Computed values

r²SCAN run on trigonal Al6 Be8 Ge1 Mg3 N16 Si1 [P3m1] finished: shear modulus = 138 GPa, E = 334 GPa
r²SCAN run on YTi5Pt5AuSnGe5 [Pmm2] finished: magnetization M = 0.00 μB/atom
r²SCAN run on cubic Al7 Cu24 Sc1 [Pm-3m] finished: B0 = 146 GPa
HSE06 with spin-orbit coupling run on tetragonal Al1 Ga1 S2 Se2 Yb1 [P4] finished: HSE06 spin splitting at the conduction band minimum = 0.000 meV, HSE06 k-linear spin-splitting coefficient at the CBM = 0.02 eV Å, Rashba character of the spin texture around the conduction band minimum in HSE06 = 0.00 %, valley splitting energy at the top of the valence band with the HSE06 hybrid functional = 0.000 meV, HSE06+SOC band gap indirectness (E_dir − Eg) = 0.01 eV
r²SCAN run on cubic Ge1 O4 V2 [Fd-3m] finished: volume per atom = 10.6 Å³/atom
r²SCAN run on tetragonal Al2 Hf1 Pt5 [I4/mmm] finished: magnetization M = 0.00 μB/atom
r²SCAN run on rhombohedral B16 Hg2 Ta3 V6 [R-3m], (0001) surface plane, slab: large finished: r²SCAN adsorption energy of O = 2.15 eV
r²SCAN run on orthorhombic Al1 Cu1 S1 Te1 [Pmc21] finished: volume per atom = 22.4 Å³/atom
r2SCAN+rVV10 run on triclinic Ag1 Cd3 Gd1 Hg7 Se8 Te4 [P1] (remark: the magnetic order is undecided) finished: magnetization M = 0.29 μB/atom
r²SCAN run on Ti2WRu5B2 [P4/mbm], (100) surface finished: surface energy γ = 3.01 J/m²
r2SCAN+rVV10 run on YTeCl [Pnma] finished: mass density = 4.42 g cm⁻³, energy relative to competing phases = 115 meV per atom, cohesive energy (E_coh) = 4.74 eV per atom
r2SCAN+rVV10 run on monoclinic S14 Ti3 Tl4 [C2/c] finished: theoretical direct gap Eg^dir = 1.39 eV
r²SCAN run on orthorhombic lanthanum dysprosium oxide [Pnma], (110) surface plane finished: surface energy γ = 1.32 J/m²
HSE06 run on cubic ordered Mg0.75Zn0.25O [Pm-3m] finished: magnetization M = 0.00 μB/atom
optB86b-vdW run on LaLuYO3(OH)Se [R-3m] finished: volume per atom = 15.4 Å³/atom
r²SCAN run on Y3Pd5 [Cmcm], (112) surface finished: WF = 3.32 eV
r2SCAN+U run on PbCu4Au3O12 [Im-3] finished: mass density = 9.80 g cm⁻³, energy relative to competing phases = 77 meV per atom, DOS(EF) = 0.10 per eV per atom
r²SCAN run on La3Co4Si2B2Br [P4/mmm] finished: volume per atom = 17.2 Å³/atom
r²SCAN run on monoclinic Al1 N6 Si1 Ti3 [P21/m] finished: B0 = 201 GPa
r²SCAN run on rhombohedral gallium(III) nitride [R-3], (11-20) surface plane finished: ionisation energy = 5.71 eV; vs experiment: GaN (P63mc): ionisation energy 7.5 eV (p-type; sum of electron affinity and band gap)
r²SCAN run on YMg4Te6 [P-3m1] (remark: the magnetic order is undecided) finished: site magnetic moment (max.) = 0.22 Bohr magnetons, saturation magnetisation μ_0M_s = 0.03 T, absolute spin polarisation at the Fermi level = 8 %, FM stabilisation energy against the most favourable competing order = 0.0 meV per magnetic atom
r²SCAN run on tetragonal Ag1 Al1 Hg2 Te4 [I-42m], (110) surface plane finished: surface energy γ = 0.24 J/m²
r²SCAN run on rhombohedral Na4 O12 Si3 Sn2 [R-3c], (01-12) surface plane finished: ionisation energy = 5.40 eV
r²SCAN run on rhombohedral Ir1 Li1 Pt3 Zn3 [R-3m] finished: magnetization M = 0.00 μB/atom